Formula  Space group  Method  Remark  Electron band mass [m_e]
monoclinic HfZrSnS$_{2}$Se$_{4}$  Cm  r2SCAN+D3(BJ)  doubtful  0.46